Simulation summary

The 193Ir Mössbauer parameters of VIrPd2 [Amm2] was studied in r²SCAN, where its quadrupole splitting (Ir) equals 1.42 mm/s, its field gradient Vzz (Ir) equals 9.03 ×10²¹ V/m² and its field gradient's asymmetry (Ir) equals 0.35. The 193Ir Mössbauer parameters of IrTe7Br7 [P-1] was studied in r2SCAN+rVV10, where its quadrupole splitting (Ir) equals -0.57 mm/s, its field gradient Vzz (Ir) equals -3.69 ×10²¹ V/m² and its field gradient's asymmetry (Ir) equals 0.15. Within r2SCAN+rVV10, the 197Au Mössbauer parameters of Pt2AuBi8 [C2/m] is found to have a quadrupole splitting (Au) of -2.36 mm/s, a field gradient Vzz (Au) of -22.0 ×10²¹ V/m² and a field gradient's asymmetry (Au) of 0.26. The 197Au Mössbauer parameters of ZnAuF5 [P-1] was studied in r²SCAN, where its quadrupole splitting (Au) equals -2.33 mm/s, its field gradient Vzz (Au) equals -21.9 ×10²¹ V/m² and its field gradient's asymmetry (Au) equals 0.14.